Formula	Space group	System	Method	Remark	Spin-up minus spin-down electron count in the atom's Voronoi cell [electrons]
4H-SiC	-	S at the C position, 4H polytype, charge +1, spin 1/2, on the hexagonal site of C, about Cs symmetry, nucleus: C with 4 Si at 1.88 to 1.90 Å, 4.46 Å from the atom with the most spin, mean of 3 alike	r2SCAN on HSE06 geometries	-	0.012
c-Si	-	complex formed by substitutional N and substitutional S, charge 0, spin 1/2, about C3v symmetry, nucleus: Si with 4 Si at 2.35 to 2.41 Å, 5.92 Å from the atom with the most spin, mean of 6 alike	r2SCAN on HSE06 geometries	the cell is far too small for this state; sensitive to the k-mesh	0.007
HfO2	Pca21	Ta on Hf's site, charge -1, spin 1, about C1 symmetry, nucleus: Ta with 7 O at 2.12 to 2.31 Å, part of the defect and with the most spin	DD-PBE0 on HSE06 geometries	the electron may be partly the host's own	1.314